First-principles data

- silicon carbide (P63mc, no. 186), H_i at the (0001) quadruple Shockley-type stacking fault (4,4), 4H polytype, Zhdanov notation read toward the Si face, charge state +1, relative to its most stable bulk site on the lower-energy side of the polar fault: HSE06 on r2SCAN geometries (VASP) (remark: not checked against measurements; a relaxation didn't converge; uncertain by about 0.01 eV from the potential step across the fault) relative defect energy ΔE at a site neighbouring 1 C, 0.8 Å from the fault mid-plane on the cation-face side 0.139 eV, site energy at 4.7 Å from the fault center toward the anion face, next to 1 C 0.074 eV
- GaAs (F-43m), Sc on Ga's site at the coherent twin boundary on (111), a rotation twin, charge 0, relative to its site in the bulk: HSE06 on r2SCAN geometries (VASP) (remark: not checked against measurements) relative defect energy ΔE at a hexagonal (h) site 1.2 Å from the fault mid-plane towards the anion-polar face -0.053 eV, segregation energy in a cubic-stacked layer 2.0 Å from the fault centre towards the cation face -0.058 eV
- germanium (Fd-3m, no. 227), substitutional Sb on the Ge site at the (111) intrinsic stacking fault, q = 0, incl. its charge carrier as under heavy doping, this site minus the bulk site: PBEsol on rescaled r2SCAN geometries (VASP) (remark: not checked against measurements) relative energy of the site with local hexagonal stacking at a distance of 0.4 Å from the middle of the fault -0.065 eV, relative energy of the site with local hexagonal stacking at a distance of 2.9 Å from the middle of the fault -0.043 eV